Computed values

r2SCAN meta-GGA gives the (100) surface of MgLaPd2Al (P4/nmm) (8.5 Å film) a surface energy σ of 1.09 J/m².